First-principles data

r2SCAN+rVV10 predicts that Cu5 cluster adsorbed on monolayer WSe2 (unreacted with the surface) (remark: this method missed its lab check; the flat form isn't level) has an energy of the heaped or upright form less the flat-lying form of -0.05 eV. rev-vdW-DF2 gives Ta_3 on clean Si(100)-p(2×2) with buckled dimers (unreacted with the surface) (remark: the same calculation in r2SCAN+rVV10 missed its lab check; an atom lies within the surface; rests on an intact structure that is metastable against reacting with the surface; the flat form isn't level) an energy of the heaped or upright form less the flat-lying form of 1.47 eV. HSE06+D3(BJ)//r2SCAN+rVV10 predicts that the α-Al2O3(0001)-supported Bi_6 cluster (bare support) (unreacted with the surface) (remark: the same calculation in r2SCAN+rVV10 missed its lab check; the flat form isn't level) has an energy of the heaped or upright form less the flat-lying form of -0.52 eV. rev-vdW-DF2 gives Al_6/α-cristobalite SiO2(101), F coverage 4.9 per nm² (unreacted with the surface) (remark: the same calculation in r2SCAN+rVV10 missed its lab check; rests on an intact structure that is metastable against reacting with the surface; the flat form isn't level) an energy of the heaped or upright form less the flat-lying form of -0.77 eV. RPBE predicts that 2-atom iridium cluster on the (110) surface of molybdenum (unreacted with the surface) (remark: the same calculation in r2SCAN+rVV10 missed its lab check) has an energy of the heaped or upright form less the flat-lying form of 3.79 eV. RPBE predicts that a 2-atom Ag cluster on Al(111) (unreacted with the surface) (remark: the same calculation in r2SCAN+rVV10 missed its lab check) has an energy of the heaped or upright form less the flat-lying form of 0.91 eV. r2SCAN+rVV10 gives Au_3/TiN(100) (clean surface) (unreacted with the surface) (remark: this method missed its lab check) an energy of the heaped or upright form less the flat-lying form of 0.80 eV. PBEsol gives Ta_5/TaC(100) (clean surface) (unreacted with the surface) (remark: the same calculation in r2SCAN+rVV10 missed its lab check) an energy of the heaped or upright form less the flat-lying form of 0.03 eV. r2SCAN+rVV10 gives a 4-atom Ta cluster on bare θ-TaN(0001), ending in Ta (unreacted with the surface) (remark: this method missed its lab check; the program warned about an electronic state; the slab's magnetism may be an artefact) an energy of the heaped or upright form less the flat-lying form of 1.71 eV. HSE06+D3(BJ)//r2SCAN+rVV10 predicts that Ag_4 on clean Ge(100)-p(2×2) with buckled dimers (unreacted with the surface) (remark: the same calculation in r2SCAN+rVV10 missed its lab check; may include a change of the surface itself; an atom lies within the surface) has an energy of the heaped or upright form less the flat-lying form of 0.67 eV. RPBE gives 6-atom tantalum cluster on the (100) surface of copper (unreacted with the surface) (remark: the same calculation in r2SCAN+rVV10 missed its lab check; a larger cell may hold a lower, longer shape; rests on an intact structure that is metastable against reacting with the surface) an energy of the heaped or upright form less the flat-lying form of -0.06 eV. PBEsol predicts that a 5-atom Rh cluster on bare β-Mo2N(001) (unreacted with the surface) (remark: the same calculation in r2SCAN+rVV10 missed its lab check) has an energy of the heaped or upright form less the flat-lying form of 0.95 eV. rev-vdW-DF2 predicts that Ni_2/MgO(100) (clean surface) (unreacted with the surface) (remark: the same calculation in r2SCAN+rVV10 missed its lab check) has an energy of the heaped or upright form less the flat-lying form of 0.25 eV. r2SCAN+rVV10 predicts that a 3-atom Pt cluster on monolayer MoS2 (unreacted with the surface) (remark: this method missed its lab check) has an energy of the heaped or upright form less the flat-lying form of -0.45 eV. rev-vdW-DF2 predicts that a 6-atom antimony nucleus on the graphene surface (unreacted with the surface) (remark: the same calculation in r2SCAN+rVV10 missed its lab check; the flat form isn't level) has an energy of the heaped or upright form less the flat-lying form of -1.70 eV. PBEsol gives a 6-atom Ru cluster on bare α-MoO3(010) (unreacted with the surface) (remark: the same calculation in r2SCAN+rVV10 missed its lab check) an energy of the heaped or upright form less the flat-lying form of -0.35 eV. PBEsol predicts that Ru_5/ZrN(100) (clean surface) (unreacted with the surface) (remark: the same calculation in r2SCAN+rVV10 missed its lab check) has an energy of the heaped or upright form less the flat-lying form of -1.34 eV. rev-vdW-DF2 gives Au_2/GaN(10-10) (clean surface) (unreacted with the surface) (remark: the same calculation in r2SCAN+rVV10 missed its lab check) an energy of the heaped or upright form less the flat-lying form of 0.71 eV. PBEsol gives W_6/TiC(100) (clean surface) (unreacted with the surface) (remark: the same calculation in r2SCAN+rVV10 missed its lab check) an energy of the heaped or upright form less the flat-lying form of 1.17 eV. PBEsol gives a 6-atom Ru cluster on monolayer MoSe2 (unreacted with the surface) (remark: the same calculation in r2SCAN+rVV10 missed its lab check; its magnetic state differs between methods) an energy of the heaped or upright form less the flat-lying form of -2.02 eV. PBEsol predicts that 5-atom antimony cluster on the (0001) surface of ruthenium (unreacted with the surface) (remark: the same calculation in r2SCAN+rVV10 missed its lab check) has an energy of the heaped or upright form less the flat-lying form of 2.96 eV. PBEsol predicts that a 5-atom Rh cluster on Pt(111) (unreacted with the surface) (remark: the same calculation in r2SCAN+rVV10 missed its lab check) has an energy of the heaped or upright form less the flat-lying form of 0.72 eV. r2SCAN+rVV10 predicts that a supported Rh_6 cluster on 1L PtSe2 (1T polytype) (unreacted with the surface) (remark: this method missed its lab check; rests on an intact structure that is metastable against reacting with the surface; the flat form isn't level) has an energy of the heaped or upright form less the flat-lying form of -0.45 eV. PBEsol gives Ir5 cluster adsorbed on monolayer WS2 (unreacted with the surface) (remark: the same calculation in r2SCAN+rVV10 missed its lab check) an energy of the heaped or upright form less the flat-lying form of -1.36 eV. r2SCAN+rVV10 gives a 5-atom W cluster on monolayer MoTe2 (unreacted with the surface) (remark: this method missed its lab check; the program warned about an electronic state; the flat form isn't level) an energy of the heaped or upright form less the flat-lying form of -2.55 eV. PBEsol gives a 4-atom Pt cluster on bare tetragonal W2N(001), of the β-Mo2N type (unreacted with the surface) (remark: the same calculation in r2SCAN+rVV10 missed its lab check; rests on an intact structure that is metastable against reacting with the surface; the surface is metastable, as it has a lower form) an energy of the heaped or upright form less the flat-lying form of 2.44 eV. r2SCAN+rVV10 gives a supported Ag_3 cluster on bare WC(0001), W-terminated (unreacted with the surface) (remark: this method missed its lab check) an energy of the heaped or upright form less the flat-lying form of 1.04 eV. r2SCAN+rVV10 gives 5-atom ruthenium cluster on the (111) surface of rhodium (unreacted with the surface) (remark: this method missed its lab check; the slab's magnetism may be an artefact) an energy of the heaped or upright form less the flat-lying form of 0.44 eV. PBEsol predicts that W_4/AlN(10-10) (clean surface) (unreacted with the surface) (remark: the same calculation in r2SCAN+rVV10 missed its lab check) has an energy of the heaped or upright form less the flat-lying form of 0.29 eV. r2SCAN+rVV10 gives a 5-atom Ni cluster on W(110) (unreacted with the surface) (remark: this method missed its lab check) an energy of the heaped or upright form less the flat-lying form of 1.27 eV. rev-vdW-DF2 predicts that a supported Ti_2 cluster on 1L HfS2 (1T polytype) (unreacted with the surface) (remark: the same calculation in r2SCAN+rVV10 missed its lab check; its magnetic state differs between methods) has an energy of the heaped or upright form less the flat-lying form of 2.79 eV. r2SCAN+rVV10 predicts that 2-atom ruthenium cluster on the (111) surface of iridium (unreacted with the surface) (remark: this method missed its lab check) has an energy of the heaped or upright form less the flat-lying form of 2.60 eV.